formula	symmetry	case	functional	remark	result
VMoS₄	#164	-0.5% axial strain in the [11̄00] direction	PBE	-	density of states within about 0.4 eV of the Fermi level 0.297 states/eV per atom; spin polarisation near the Fermi level -15.40 %; largest spin moment on one atom 0.604 μB
Sn₂AuAg₅	#38	-	PBEsol	-	energy of formation -0.1 eV per atom
Cd₄TeSe₂S	#111	-	PET-OMat-S+D3(BJ) (machine-learned potential)	-	bulk modulus 48 GPa
ZnPd₂Ni	#123	-	PBE	doubtful	largest spin moment on one atom 0.291 μB
HfZr2WN4	P3m1	at 4.5 GPa	PET-OMAD-S (machine-learned potential)	-	volume 11 Å³ per atom
TiRuIrAl	P4mm	+3.6% biaxial strain in the (110) plane	r2SCAN	-	lowest optical phonon at the zone centre (negative if imaginary) 115.7 cm⁻¹
HfSnS4	P3m1	-	r²SCAN+D3(BJ)	-	lattice constant a 3.639 Å; lattice constant c 11.89 Å; density 5.181 g/cm³; mean distance to the nearest neighbour 2.551 Å; shortest distance from S to its first shell of neighbours 2.538 Å; longest distance from S to its first shell of neighbours 2.563 Å
BiAsSeTe₂	#160	-	PBE+D3(BJ)	-	energy of formation -0.2 eV per atom
BiMg₃PAs₂	#187	-	PET-MAD-S 1.6 (machine-learned potential)	-	energy of formation -0.2 eV per atom
HgCdSe₂	#31	-	r2SCAN	without LO-TO splitting	top optical phonon 184 cm⁻¹
hafnium titanate	#47	+2% biaxial (001) strain at constant perpendicular cell length	r2SCAN	-	mean distance to the nearest neighbour 2.030 Å; shortest distance from Ti to its first shell of neighbours 2.015 Å; longest distance from Ti to its first shell of neighbours 2.053 Å
Ti₆ZrN₇	#166	-	PBE	-	lattice constant a 3.042 Å; lattice constant c 52.18 Å; density 5.676 g/cm³; mean distance to the nearest neighbour 2.140 Å; shortest distance from N to its first shell of neighbours 2.124 Å; longest distance from N to its first shell of neighbours 2.256 Å